formula; symmetry; method; tuned share of exact exchange at short range [%]; spread of the Wannier function that it's tuned on [Å²]
Au1 Ba1 Te3 Y1; No. 63; an optimally tuned hybrid (PBE-based); 33.8; 3.22
NiAs-type BaO; No. 194; an optimally tuned hybrid (PBE-based); 22.6; 1.77
Ba1 Hf1 Se3; No. 62; an optimally tuned hybrid (PBE-based); 34.9; 2.90
Ag6 Br1 F23 K6; No. 8; an optimally tuned hybrid (PBE-based); 48.4; 5.08